Computed values

According to r2SCAN meta-GGA, orthorhombic CrW3 (space group Immm, no. 71) has a N(E) within ~0.4 eV of E_F of 0.510 states/eV per atom.
According to DFT (PBEsol), hexagonal CaNi3Ru2 (space group P6/mmm, no. 191) has a N(E) within ~0.4 eV of E_F of 1.468 states/eV per atom, a spin polarisation near the Fermi level of -12.09 % and a maximum spin magnetic moment on a single atom of 0.318 Bohr magnetons.